Relaxed structures from a DFT study of rock-salt MgO with 4 Be for Mg in 16 formula units; one quasi-random cell, (001) film clamped to the lattice of NbN

They can include metastable forms, forms that only their symmetry keeps from distorting, and reference structures, such as a clean host or a free molecule. Many lattices were held, and may come from another functional. Learned potentials proposed many of the starting structures, and made any amorphous part.

A crystal, started in the rock salt structure (4 Be, 12 Mg and 16 O atoms), loosely relaxed in PBEsol while clamped as a (001) film:
32
Lattice="4.4255 4.3669 3.9713 4.4316 4.4785 -4.1791 -4.3163 4.3693 -4.0814" pbc="T T T"
Be -0.355 8.281 -7.716
O -1.954 6.642 -6.155
O 2.408 8.795 -4.523
Mg 0.218 8.712 -4.371
O 0.016 6.555 -4.302
Mg 2.36 10.85 -4.302
O 4.473 11.186 -4.261
Mg 2.435 6.645 -4.165
O 2.431 4.453 -4.109
Mg -2.184 6.396 -4.079
Mg 4.584 8.928 -4.128
O 4.254 4.549 -2.261
O 0.329 8.708 -2.293
Mg 4.611 6.54 -2.222
Mg -0.024 6.584 -2.186
O 4.667 9.093 -2.164
O 0.018 4.425 -2.111
O 2.135 6.741 -2.14
O -1.771 2.309 -2.019
Mg 2.209 4.458 -2.043
Be 3.981 10.486 -1.835
Be -1.497 3.862 -1.748
Be 1.747 8.277 -1.722
O 2.406 8.697 -0.366
O 4.609 6.598 -0.181
Mg 4.48 8.676 -0.197
O 2.268 4.576 -0.066
O 0.128 2.386 -0.016
Mg 2.258 6.633 0.003
O 2.264 2.371 1.949
Mg 4.682 6.38 1.915
Mg 2.347 4.432 1.966

A crystal, started in the rock salt structure (4 Be, 12 Mg and 16 O atoms), relaxed in r2SCAN+rVV10 while clamped as a (001) film:
32
Lattice="4.4833 4.3824 3.7943 4.4267 4.5102 -4.0118 -4.3702 4.3972 -3.9083" pbc="T T T"
O 2.277 9.06 -4.747
Mg 0.19 8.923 -4.624
O 0.182 6.921 -4.36
Mg 2.45 7.241 -4.138
Mg 2.301 10.809 -3.864
Be 4.077 12.733 -3.84
O -1.916 4.316 -3.704
O 4.566 11.118 -3.591
O 4.173 4.931 -2.529
O -1.946 6.631 -2.269
Mg 0.15 6.847 -2.303
Mg 4.627 6.829 -2.297
Be -1.668 4.986 -2.212
Mg 2.216 4.972 -2.179
O 0.148 4.916 -2.108
O 2.192 7.072 -2.091
O 4.829 8.937 -2.07
O 6.805 10.71 -2.062
O 2.043 10.186 -2.045
Be 5.073 10.588 -2.029
O 0.092 8.604 -1.431
Be 1.832 8.768 -1.375
Mg 2.342 2.436 -0.344
O 2.402 4.503 -0.262
O 0.063 2.687 -0.186
Mg 0.215 4.609 -0.112
O 4.497 6.53 -0.141
Mg 4.602 8.589 -0.149
Mg 2.367 6.686 0.04
O 6.7 8.364 -0.049
Mg 4.452 6.162 1.917
Mg 2.4 4.226 1.977

A crystal, started in the rock salt structure (4 Be, 12 Mg and 16 O atoms), relaxed in LDA while clamped as a (001) film:
32
Lattice="4.4216 4.3417 3.7939 4.3783 4.454 -3.9873 -4.321 4.3534 -3.897" pbc="T T T"
O 2.261 8.944 -4.697
Mg 0.188 8.814 -4.576
O 0.19 6.809 -4.322
Mg 2.41 7.118 -4.104
Mg 2.269 10.714 -3.864
Be 4.021 12.616 -3.82
O -1.9 4.308 -3.702
O 4.505 11.009 -3.581
O 4.134 4.857 -2.49
Mg 0.144 6.768 -2.261
Mg 4.555 6.753 -2.253
Be -1.644 4.922 -2.189
O -1.925 6.557 -2.221
O 0.135 4.837 -2.086
Mg 2.19 4.885 -2.141
O 2.168 6.996 -2.059
O 4.76 8.847 -2.065
O 6.712 10.615 -2.055
O 2.021 10.104 -2.046
Be 5.006 10.483 -2.021
O 0.092 8.534 -1.425
Be 1.799 8.688 -1.379
Mg 2.296 2.365 -0.309
O 0.066 2.632 -0.168
O 2.38 4.437 -0.231
Mg 4.544 8.547 -0.15
Mg 0.175 4.553 -0.098
O 4.439 6.479 -0.138
Mg 2.326 6.636 0.037
O 6.622 8.314 -0.049
Mg 4.395 6.137 1.904
Mg 2.37 4.195 1.95

A crystal, started in the rock salt structure (4 Be, 12 Mg and 16 O atoms), loosely relaxed in PBEsol while clamped as a (001) film:
32
Lattice="4.4787 4.3671 3.9618 4.3784 4.4783 -4.1695 -4.3696 4.3691 -4.0718" pbc="T T T"
Be 0.478 8.274 -7.664
O -2.069 6.668 -6.21
O 2.326 8.846 -4.567
O -0.137 6.582 -4.376
Mg 0.242 8.742 -4.429
Mg 2.352 11.046 -4.328
O 2.071 4.58 -4.177
Mg 2.415 6.638 -4.199
O 0.278 8.72 -2.369
O 4.323 4.61 -2.33
Mg 4.598 6.642 -2.275
Mg 2.314 4.443 -2.212
O -0.08 4.475 -2.163
Mg -0.062 6.592 -2.235
O 2.147 6.79 -2.186
O 4.486 9.051 -2.217
O -1.824 2.316 -2.075
Be 3.904 10.489 -1.921
Be -1.545 3.887 -1.791
Be 1.659 8.273 -1.759
O 2.272 4.525 -0.162
O 4.55 6.647 -0.232
O 2.016 8.62 -0.243
Mg 4.539 8.765 -0.219
Mg 2.143 2.329 -0.063
O 0.123 2.45 -0.085
Mg 2.425 6.535 -0.119
O 0.133 6.703 -0.082
Mg 0.109 4.517 -0.034
O 2.291 2.459 1.91
Mg 2.345 4.495 1.944
Mg 4.704 6.401 1.864

A crystal, started in the rock salt structure (4 Be, 12 Mg and 16 O atoms), loosely relaxed in PBEsol while clamped as a (001) film:
32
Lattice="4.4265 4.4358 3.8419 4.4305 4.4095 -4.0497 -4.3174 4.3004 -3.952" pbc="T T T"
Be 1.909 9.189 -6.205
O 2.254 8.816 -4.591
O 0.183 6.52 -4.324
Mg 0.18 8.7 -4.19
Mg 2.358 6.864 -4.114
O 4.419 6.901 -4.115
Mg 4.434 8.877 -4.135
Mg 2.237 10.766 -4.031
O -2.162 4.326 -3.87
O 4.596 10.949 -3.787
Be 4.194 12.501 -3.639
O 4.542 4.642 -2.289
Mg 0.158 6.517 -2.158
Mg 4.394 6.754 -2.18
O 6.72 10.708 -2.153
O 0.276 4.485 -2.101
Mg 2.264 4.604 -2.091
O -2.047 6.433 -2.12
O 2.26 6.606 -2.116
O 0.204 8.537 -2.071
O 4.798 8.843 -2.114
O 2.006 10.438 -2.085
Be 5.07 10.454 -2.064
Mg -0.061 2.295 -2.001
Be 1.59 9.033 -1.503
Mg 2.202 2.33 -0.156
O 2.429 4.357 -0.151
O 4.41 6.66 -0.167
Mg 4.33 8.804 -0.195
Mg 2.292 6.63 -0.074
O 6.996 8.451 -0.08
Mg 2.447 4.272 1.952

A crystal, started in the rock salt structure (4 Be, 12 Mg and 16 O atoms), loosely relaxed in PBEsol while clamped as a (001) film:
32
Lattice="4.4255 4.4178 3.8297 4.4316 4.4276 -4.0375 -4.3163 4.3184 -3.9398" pbc="T T T"
Be 1.874 9.227 -6.255
O 2.18 8.836 -4.616
O 0.149 6.588 -4.295
Mg 0.159 8.727 -4.337
Mg 2.301 6.885 -4.109
O 4.354 6.951 -4.105
Mg 4.34 8.905 -4.121
Mg 2.2 10.772 -3.997
Be 4.113 12.611 -3.917
O -2.077 4.345 -3.801
O 4.492 10.957 -3.76
O 4.481 4.682 -2.417
Mg 4.366 6.785 -2.188
O 6.669 10.712 -2.159
O 0.272 4.504 -2.055
Mg 2.265 4.648 -2.09
O -2.086 6.462 -2.125
Mg 0.104 6.52 -2.101
O 2.205 6.665 -2.1
O 4.737 8.869 -2.118
O 1.931 10.359 -2.065
Be 4.997 10.49 -2.114
Mg -0.096 2.307 -1.979
O 0.103 8.49 -1.578
Be 1.583 8.999 -1.376
Mg 2.239 2.335 -0.177
O 4.382 6.612 -0.165
Mg 4.427 8.79 -0.171
O 2.474 4.356 -0.149
Mg 2.264 6.652 -0.063
O 6.79 8.456 -0.084
Mg 2.362 4.265 1.938

A crystal, started in the rock salt structure (4 Be, 12 Mg and 16 O atoms), loosely relaxed in PBEsol while clamped as a (001) film:
32
Lattice="4.3818 4.3695 3.9483 4.4753 4.4759 -4.156 -4.2726 4.3667 -4.0584" pbc="T T T"
O 0.433 8.792 -6.341
O -1.793 6.633 -6.147
Be 1.965 8.28 -5.982
O 2.36 8.786 -4.527
O 0.114 6.528 -4.279
Mg 2.443 10.84 -4.277
Mg 0.248 8.766 -4.214
O 2.717 4.49 -4.066
Mg -2.103 6.424 -4.074
Mg 2.557 6.67 -4.146
Be 4.298 12.625 -3.82
Mg 0.076 6.523 -2.185
Mg 4.677 6.707 -2.212
O 0.38 8.763 -2.211
O 4.713 9.023 -2.17
Mg 2.349 4.391 -2.075
O 0.367 4.455 -2.134
O 2.301 6.818 -2.143
Mg 0.204 2.238 -2.046
O -1.915 2.312 -2.034
Be 4.072 10.449 -1.841
Be 1.812 8.339 -1.706
O 2.403 8.712 -0.304
O 4.611 6.63 -0.178
Mg 0.126 4.453 -0.087
O 2.44 4.551 -0.097
O 0.122 6.641 -0.118
Mg 2.333 6.594 -0.068
Mg 4.444 8.709 -0.139
O 0.161 2.421 -0.034
O 2.291 2.397 1.942
Mg 2.381 4.446 1.964

A crystal, started in the rock salt structure (4 Be, 12 Mg and 16 O atoms), loosely relaxed in PBEsol while clamped as a (001) film:
32
Lattice="4.4665 4.3499 3.9607 4.3906 4.4955 -4.1684 -4.3573 4.3863 -4.0707" pbc="T T T"
Be -0.389 7.293 -6.701
O 0.257 8.679 -6.157
O 2.273 6.867 -6.149
Be 1.776 8.315 -5.758
O 2.192 8.739 -4.277
Mg -1.993 6.694 -4.204
Mg 4.349 8.929 -4.166
Mg -0.052 4.542 -4.104
O 1.97 4.534 -4.136
Mg 2.069 6.543 -4.126
O 4.461 10.993 -4.121
O 0.021 6.649 -3.999
O 2.482 2.573 -2.174
Mg 4.625 6.424 -2.235
O 6.623 6.76 -2.18
O 4.301 8.494 -2.215
Mg -0.087 2.404 -2.079
Mg 2.094 4.537 -2.107
O 2.364 6.624 -2.12
Mg 6.593 8.821 -2.143
O 0.078 4.443 -2.022
Mg -0.098 6.607 -1.995
Be 2.788 8.18 -1.955
Be 0.735 9.216 -0.761
O 2.257 8.76 -0.557
Mg 6.529 6.62 -0.164
O 0.278 1.962 -0.141
O 4.442 6.524 -0.097
Mg 4.397 4.392 0.05
O 2.225 4.474 -0.021
Mg 2.198 6.571 -0.02
O 4.317 4.398 2.052

A crystal, started in the rock salt structure (4 Be, 12 Mg and 16 O atoms), relaxed in PBEsol while clamped as a (001) film:
32
Lattice="4.4506 4.3658 3.8501 4.4065 4.4796 -4.0578 -4.3414 4.3704 -3.9601" pbc="T T T"
O 2.241 8.949 -4.632
Mg 0.15 8.815 -4.509
O 0.162 6.789 -4.244
O 4.428 7.074 -4.075
Mg 2.38 7.103 -4.031
Mg 4.545 9.01 -4.013
Mg 2.244 10.729 -3.776
Be 4.016 12.645 -3.741
O -1.955 4.301 -3.618
O 4.494 11.024 -3.495
O 4.121 4.835 -2.379
Mg 0.11 6.76 -2.154
Be -1.694 4.904 -2.072
O -1.972 6.549 -2.113
Mg 4.529 6.752 -2.148
O 0.095 4.808 -1.974
Mg 2.163 4.855 -2.027
O 2.148 6.997 -1.95
O 4.748 8.853 -1.96
O 6.716 10.639 -1.958
Mg 6.75 8.658 -1.923
O 1.999 10.121 -1.937
Be 4.998 10.498 -1.921
O 0.059 8.536 -1.294
Be 1.772 8.692 -1.263
Mg 2.259 2.321 -0.157
O 2.352 4.417 -0.095
O 4.425 6.477 0.005
Mg 4.532 8.571 -0.019
O 6.624 8.332 0.088
Mg 2.301 6.632 0.183
Mg 4.382 6.146 2.078
